Computed values

We ran DFT (r2SCAN) on a Ga atom (neighbours O at 1.83, 1.94, 1.94, 1.95 and 2.07 Å; nearest metal Ga at 3.16 Å; 5.96 Å from the defect) at an O vacancy holding one H (charge 0; as H on metal; the missing O was bonded to 3 Ga; nearest metals Ga at 1.5 Å, Ga at 2.9 Å, Ga at 3.1 Å, Ga at 3.2 Å and Ga at 3.3 Å) in gallium zinc oxide (amorphous, 5 Ga per 1 Zn) (remark: not checked against measurements; a learned potential made the glass; this method's Ga and In couplings were 30 to 70% too small in two measured radicals; the isotropic part lacks core polarization; this form is never the stable one in HSE06) and found that its isotropic ⁶⁹Ga hyperfine coupling is 79.0 MHz, its principal ⁶⁹Ga hyperfine value (smallest in size) is 75.5 MHz, its principal ⁶⁹Ga hyperfine value (middle in size) is 75.7 MHz and its principal ⁶⁹Ga hyperfine value (largest in size) is 85.8 MHz. When a Ga atom (neighbours O at 1.85, 1.87, 1.91 and 2.20 Å; nearest metal Ga at 2.82 Å; 4.17 Å from the defect) at an O vacancy holding one H (charge 0; as H on metal; the missing O was bonded to 2 Ga and 1 Zn; nearest metals Ga at 1.6 Å, Zn at 1.8 Å, Ga at 3.0 Å, Zn at 3.3 Å and Ga at 3.4 Å) in gallium zinc oxide (amorphous, 2 Ga per 1 Zn) is calculated with LAK on r2SCAN geometries (remark: not checked against measurements; a learned potential made the glass; the isotropic part lacks core polarization; this form is never the stable one in HSE06), the isotropic ⁶⁹Ga hyperfine coupling is 785 MHz, the principal ⁶⁹Ga hyperfine value (smallest in size) is 744 MHz, the principal ⁶⁹Ga hyperfine value (middle in size) is 747 MHz and the principal ⁶⁹Ga hyperfine value (largest in size) is 864 MHz. We ran DFT (r2SCAN) on a Ga atom (neighbours O at 1.81, 1.85 and 1.88 Å; H at 1.56 Å; nearest metal Ga at 3.08 Å; 1.56 Å from the defect) at an O vacancy holding one H (charge 0; as H on metal; the missing O was bonded to 3 Ga; nearest metals Ga at 1.9 Å, Ga at 2.1 Å, Ga at 2.3 Å, Ga at 3.1 Å and Ga at 3.1 Å) in non-crystalline Ga2O3 (remark: not checked against measurements; a learned potential made the glass; this method's Ga and In couplings were 30 to 70% too small in two measured radicals; the isotropic part lacks core polarization; this form is never the stable one in HSE06) and found that its isotropic ⁶⁹Ga hyperfine coupling is 409 MHz, its principal ⁶⁹Ga hyperfine value (smallest in size) is 398 MHz, its principal ⁶⁹Ga hyperfine value (middle in size) is 398 MHz and its principal ⁶⁹Ga hyperfine value (largest in size) is 433 MHz. When a Ga atom (neighbours O at 1.85, 1.87 and 1.90 Å; nearest metal Ga at 3.23 Å; 2.91 Å from the defect) with the most spin in its sphere at an O vacancy holding one H (charge 0; as H on metal; the missing O was bonded to 2 In, 1 Ga and 1 Zn; nearest metals In at 1.9 Å, In at 2.5 Å, Zn at 2.6 Å, Ga at 2.9 Å and Zn at 3.4 Å) in amorphous InGaZnO4 of low density (4.75 g/cm³) is calculated with LAK on r2SCAN geometries (remark: not checked against measurements; a learned potential made the glass; it may ionize in a larger cell; the isotropic part lacks core polarization; this form is never the stable one in HSE06), the isotropic ⁶⁹Ga hyperfine coupling is 2609 MHz, the principal ⁶⁹Ga hyperfine value (smallest in size) is 2553 MHz, the principal ⁶⁹Ga hyperfine value (middle in size) is 2554 MHz and the principal ⁶⁹Ga hyperfine value (largest in size) is 2721 MHz.